Formula	Space group	System	Theory	Remark	Result
monoclinic AlIr2Ca2	C2/c, monoclinic	-	r2SCAN	-	main component V_zz of the EFG tensor at Ir -33.0 ×10²¹ V/m²; iridium electric field gradient (EFG) asymmetry parameter 0.24
CaTi2O5	Pbam	Ti on Ca's site	DD-RSH-CAM	further charges may be stable	(2+/1+) CTL below the CBM 1.58 eV
monoclinic La3ONS2	C2/m, monoclinic	Zr_{La}, crystallographic site 4i, (x, y, z) = (0.39, 0, 0.05)	r²SCAN with HSE06 band edges	further charges may be stable	(1+/0) CTL above the VBM 2.88 eV
orthorhombic Ru2Si3	Pbcn, orthorhombic	-	r²SCAN + SOC	The undoped crystal's own electrons and holes change the coefficient by 10 μV/K or more up to 10¹⁸ per cm³ at 900 K, and the second set's often at heavier doping and lower temperature too. Those values hang on the gap, and on giving electrons and holes the same relaxation time. HSE06 gives these bands a gap of 1.08 eV	intrinsic σ/τ at 300 K 6.3e-06 ×10¹⁸ per Ω m s
tetragonal Pt5MnGe	P4/mmm, tetragonal	-	r²SCAN + SOC	-	magnetic anisotropy constant K -2.05 MJ/m³; magnetocrystalline energy -1.4 meV per magnetic atom
Cu2CdO4	I41/a	-	r2SCAN	-	electron effective mass including polaronic renormalisation 2.3 mₑ
tetragonal Sr5Si2As	I4/mcm, tetragonal	-	r2SCAN	-	ΔE_hull 8 meV/atom; cohesive energy per atom 3.39 eV per atom
FeWO4Cl	P4/nmm	-	r²SCAN + SOC	-	Fe orbital moment for magnetization along [110] 0.014 Bohr magnetons; Cl orbital moment for magnetization along [110] 0.005 Bohr magnetons
tetragonal molybdenum disilicide (001) on orthorhombic Sr3GeO (010)	-	-	r²SCAN+rVV10	this method failed a lab check: work of separation	W_sep 1.72 J/m2
rhombohedral HfP2S6	R3, rhombohedral	-	r²SCAN+rVV10	-	u_rms of Hf along c at 298 K 0.116 Å; 298 K rms displacement ⟨u_⊥c²⟩^(1/2) of hafnium atoms 0.090 Å; u_rms of P along c at 298 K 0.103 Å; 298 K rms displacement ⟨u_⊥c²⟩^(1/2) of phosphorus atoms 0.093 Å; u_rms of S along c at 298 K 0.123 Å; 298 K rms displacement ⟨u_⊥c²⟩^(1/2) of sulfur atoms 0.110 Å
tetragonal Ni4Co11	P4_2/mnm, tetragonal	-	r²SCAN + SOC	-	magnetic anisotropy constant K -1.02 MJ/m³; magnetocrystalline energy -0.069 meV per magnetic atom
monoclinic Ge3TeSe2	P2_1/m, monoclinic	electron transport	r²SCAN + SOC	The undoped crystal's own electrons and holes change the coefficient by 10 μV/K or more up to 10¹⁸ per cm³ at 300 K, up to 10¹⁹ at 600 K and up to 10²⁰ at 900 K, and the second set's often at heavier doping and lower temperature too. Those values hang on the gap, and on giving electrons and holes the same relaxation time. r2SCAN usually makes a gap too narrow. HSE06 gives these bands a gap of 0.42 eV	largest ratio of power factor to scattering time at 600 K with a thermopower of at least 100 μV/K in magnitude 43 ×10¹⁰ W/(m K² s)